DFT results

When In1 Ni2 Sb1 [P2₁] (at 3 GPa) is calculated with MACE-MPA-0 (machine-learned potential), the V/N is 16 Å³/atom. We ran PET-OMat-S (machine-learned potential) on ordered GaP₀.₂Sb₀.₈ [R3m] and found that its compression modulus is 48 GPa. We ran GGA-PBEsol on Ru2CB [R-3m] and found that its D(E) averaged from about 0.2 eV below to about 0.2 eV above E_F is 0.486 states/eV per atom and its mean Fermi velocity ⟨v_F⟩ is 4.441 10⁵ m/s. We ran LDA on Ba1 O2 S1 Ti1 [Pm] (-2.4% uniaxial strain along [010], other dimensions held) and found that its electron effective mass m* is 0.67 m_e. We ran GGA-PBEsol on Ag1 Ca2 Sn1 [Amm2] (+2.4% biaxial strain in the (100) plane, other dimensions held) and found that its mean NN distance is 3.077 Å, its shortest Sn–X distance (X in the first shell) is 2.912 Å and its distance from Sn to its farthest first-shell neighbor is 3.355 Å. We ran RPBE on PtAu [Pm-3m] and found that its D(E) averaged from about 0.2 eV below to about 0.2 eV above E_F is 0.774 states/eV per atom, its mean Fermi velocity ⟨v_F⟩ is 4.409 10⁵ m/s, its G_VRH is 36.36 GPa, its E_VRH is 102.1 GPa, its relative energy E_rel vs. the CuPt-type polymorph is 81.34 meV/atom and its ν_VRH is 0.404. When Cu1 Ni1 [P6̄m2] is calculated with r²SCAN (remark: doubtful: it includes the strain energy of another functional's geometry), the formation energy is 0.1 eV atom⁻¹. We ran GGA-PBE on Li2BiNbO6 [R-3] (+1% biaxial strain in the (0001) plane) and found that its electron effective mass m* is 0.72 m_e.